Computed values

| Crystal | Symmetry | Method | Remark | Heat of formation [eV/atom] |
|---|---|---|---|---|
| SrZnOTe | P6$_3$mc | LDA | doubtful: it includes the strain energy of another functional's geometry | -1.75 |
| GaAl$_3$P$_3$As | Pmm2 | r2SCAN | - | -0.66 |
| ordered Mg$_{0.5}$Hg$_{0.5}$Te | Pmn2$_1$ | LDA | - | -0.43 |
| WPtNi | I4mm | MACE-MPA-0 (machine-learned potential) | - | -0.15 |
| Tl$_2$PdHgF$_6$ | C2/m | mBEEF | doubtful: it includes the strain energy of another functional's geometry | -1.70 |
| Ti$_3$MoN$_4$ | P-6m2 | LAK | - | -1.31 |
| As$_3$AlN$_3$P | P3m1 | PBEsol | - | 0.21 |
| ordered BaSe$_{0.8}$Te$_{0.2}$ | Immm | PBEsol | - | -2.00 |
| Pt2Si2SO5 | Cm | MACE-MPA-0 (machine-learned potential) | doubtful: it includes the strain energy of another functional's geometry | -1.41 |
| ordered Ga$_{0.5}$Al$_{0.5}$Sb | Pmm2 | PBEsol | - | -0.11 |
| NaSbSe$_2$ | R-3m | PBEsol | - | -0.63 |
| Sn$_2$HfGeN$_4$ | Cm | PBEsol | doubtful: two programs disagree under PBEsol | -0.40 |
| C15b MgLaNi$_4$ | - | LDA | - | -0.32 |
| Au1 Na3 Te2 | No. 167 | WC | - | -0.70 |
| CuGePSe | R3m | OFR2 | - | -0.17 |
| KNaO | Cmce | r2SCAN | - | -1.16 |
| Heusler TiPd$_2$In | - | RPA@r2SCAN | - | -0.64 |
| AgCuCdSiTe$_4$ | I-4 | r2SCAN+rVV10 | - | -0.19 |
| ordered SrTe$_{0.25}$S$_{0.75}$ | Pm-3m | rSCAN | doubtful: it includes the strain energy of another functional's geometry | -2.27 |
| ZnCd$_2$Se$_3$ | Cc | LDA | - | -0.57 |
| GeGaAsSe | P3m1 | HSE06+D3(BJ) | doubtful: it includes the strain energy of another functional's geometry | -0.33 |
| palmierite-type Ba$_3$Nb$_2$O$_8$ | R-3m | HSE06 | - | -3.00 |
| Ta$_2$WTiC$_2$ | Pm | r2SCAN | - | -0.64 |
| Pd$_2$In$_2$Sn | P-3m1 | HSE06 | doubtful: it includes the strain energy of another functional's geometry | -0.59 |
| Cs$_2$HgSiSe$_4$ | I-42m | HSE06 | - | -0.87 |
| LaPt4Zn2 | I4/mmm | HSE06 | doubtful: it includes the strain energy of another functional's geometry | -0.78 |
| Nb$_2$V$_2$CN$_3$ | Pm | LDA | doubtful: it includes the strain energy of another functional's geometry | -1.10 |
| Y$_4$N$_3$ | Pm-3m | PET-MAD-S 1.6 (machine-learned potential) | - | -1.67 |
| NaRhS$_2$ | P-3m1 | PBEsol | - | -0.82 |
| Zn2Ga2O5 | R3m | SevenNet-l3i5 (machine-learned potential) | - | -1.63 |
| SrSnS$_3$ | C2/m | r2SCAN | - | -1.20 |
| MgLaAg$_2$Cu$_2$ | P-3m1 | r2SCAN+D3(BJ) | - | -0.11 |